Be<sub>4</sub>NaAs<sub>3</sub> (No. 166); PBE; formation energy -0.20 eV per atom
OsKCs<sub>2</sub>O<sub>5</sub>F (No. 99); r2SCAN; mass per unit volume 4.97 g/cm³; cohesive energy per atom 4.34 eV per atom
AlHo<sub>7</sub>Ba<sub>12</sub>O<sub>24</sub> (No. 148); HSE06; volume per atom 17.2 A^3/atom
ReNbF<sub>8</sub> (No. 65); r2SCAN; formation energy -2.71 eV per atom